iridium (Ir) (Fm-3m), (111) cleavage with Pd replacing Ir atoms at the fracture plane, 3.91 Pd atoms/nm² (1 per 4 primitive surface cells), charge-neutral supercell, cleaved between atomic layers 2.22 Å apart; r2SCAN+rVV10 on r2SCAN geometries (remark: not checked against measurements); relaxed work of separation (both faces together): 5.54 J/m²
Rh (Fm-3m), cleavage through a sheet of Sn on Rh sites in the (111) plane, 4.0 Sn per nm² or 1 per 4 primitive cells of the plane, neutral cell, cut between atomic planes 2.19 Å apart; r2SCAN (remark: not checked against measurements); relaxed work of separation (both faces together): 3.74 J/m²
RuTi (Pm-3m), cleavage along the (110) plane, cleaved between atomic layers 2.17 Å apart, each surface terminated by both Ru and Ti; r2SCAN (remark: not checked against measurements); relaxed work of separation (both faces together, in the 1×1 cell): 5.59 J/m²; rigid work of separation (both faces together, unrelaxed): 5.89 J/m²; peak traction (in rigid separation): 36.7 GPa; opening at the peak traction: 0.6 Å; rigid work of separation per broken bond: 0.61 eV
titanium dioxide (TiO2) (P4_2/mnm), cleavage along the (001) plane, rutile-type, stepped cut, in-plane cell a = 4.60 Å, b = 9.19 Å; r2SCAN (remark: not checked against measurements; may depend on the slab's thickness); relaxed work of separation (both faces together, for the lowest structure found in r2SCAN): 2.98 J/m²
titanium disilicide (TiSi2) (Cmcm), cleavage along the (010) plane, C49, lattice axes ordered a < c < b, fracture plane in a 1.57 Å gap between atomic planes, Si in the outer layer of each face; r2SCAN (remark: not checked against measurements); relaxed work of separation (both faces together, in the 1×1 cell): 3.62 J/m²; rigid work of separation (both faces together, unrelaxed): 3.70 J/m²; peak traction (in rigid separation): 28.8 GPa; opening at the peak traction: 0.55 Å; rigid work of separation per broken bond: 0.48 eV
silica (SiO2) (P4_12_12), cleavage along the (001) plane, α-cristobalite structure, cut between atomic planes 0.79 Å apart, with O outermost on both sides, reconstructed in a cell of 4.97 × 9.94 Å; r2SCAN+rVV10 on r2SCAN geometries (remark: not checked against measurements; may depend on the slab's thickness; the slab may have begun to change phase, so it may depend on the thickness); relaxed work of separation (both faces together, for the lowest structure found in r2SCAN): 1.791 J/m²